Calculated properties

DFT-r2SCAN predicts that In10GaSn4 (I4/m) has a mean Bader atomic volume of indium of 29.6 Å³, a mean Bader atomic volume of gallium of 22.9 Å³ and a mean Bader atomic volume of tin of 31.4 Å³.